DFT results

SiC (No. 216), nitrogen on the carbon sublattice at the C-core 30° Shockley partial dislocation, Burgers vector 1/6⟨112⟩, line along ⟨110⟩, glide plane (111), core structure: glide set, with its core atoms paired along the line, one defect per 12.3 Å of line
functional: HSE06 on r²SCAN geometries
remark: the same calculation in r2SCAN missed its lab check in Si
segregation energy to the dislocation with E_F at VBM + 0.53 eV, sign chosen so that positive means attraction: 0.40 eV
segregation energy to the dislocation with E_F at VBM + 2.23 eV, sign chosen so that positive means attraction: 2.40 eV